Simulation summary

Compound  Space group  Case  Functional  Calculated E_g [eV]
NaGeSb  P63mc  (0001) in-plane biaxial strain of +2%, no out-of-plane cell relaxation  GW (G0W0@HSE06)  0.4